First-principles data

In3PO4 in P63; r²SCAN+rVV10 with independent particles and HSE06's gap, where absorption reaches 1 per μm (remark: by direct transitions alone, 1.01 eV above the indirect gap); threshold energy hν for an absorption coefficient of 1 per micron: 1.87 eV
monoclinic CsBrCl4 in C2/m, no. 12; r²SCAN+rVV10 with independent particles and HSE06's gap, where absorption reaches 1 per μm (remark: 0.34 eV above the gap); threshold energy hν for an absorption coefficient of 1 per micron: 3.85 eV